Simulation summary

a-InGaZnO₄ (cooling rate 270 K/ps), O atom (bonded to 1 Ga and 3 Zn; 3.25 Å from the defect) at interstitial H (charge +1; as a hydroxyl; nearest metals Zn at 2.2 Å, Ga at 2.4 Å, Zn at 2.6 Å, Zn at 2.7 Å and In at 2.7 Å) / LAK on r2SCAN geometries (remark: such values missed their lab check; a learned potential made the glass) / quadrupole coupling C_Q of ¹⁷O -3.12 MHz